{"formula": "low-density non-crystalline InGaZnO4 (mass density 4.75 g/cm³)", "case": "O atom (neighbours In at 2.09 Å (which has 4 O), In at 2.13 Å (4 O), Zn at 2.15 Å (4 O), Zn at 2.16 Å (4 O); 2.55 Å from the defect) at an O vacancy (charge +1; the missing O was bonded to 2 In and 1 Ga; nearest metals Ga at 1.7 Å, In at 2.0 Å, In at 2.3 Å, Ga at 3.3 Å and Zn at 3.8 Å)", "xc": "HSE06 on r2SCAN geometries", "remark": "not checked against measurements; a learned potential made the glass; this form is never the stable one in HSE06", "¹⁷O isotropic hyperfine coupling constant [MHz]": -49.7, "smallest-magnitude principal value of the ¹⁷O hyperfine tensor [MHz]": -36.9, "intermediate-magnitude principal component of the oxygen-17 hyperfine interaction [MHz]": -37.5, "largest-magnitude principal component of the oxygen-17 hyperfine interaction [MHz]": -74.7}